Calculations on Cr2C [P-31m] with r2SCAN yield a max. atomic moment of 1.79 μ_B, a saturation magnetization of 0.00 T, a magnitude of the spin polarisation P at the Fermi energy of 0.00 % and a magnetic energy difference ΔE = E_other − EFM (lowest-energy other order) of -104 meV per magnetic atom. Calculations on FePt2 [I41/amd] with r2SCAN yield a max. atomic moment of 3.41 μ_B, a saturation magnetization of 1.08 T, a magnitude of the spin polarisation P at the Fermi energy of 32 % and a magnetic energy difference ΔE = E_other − EFM (lowest-energy other order) of 12 meV per magnetic atom.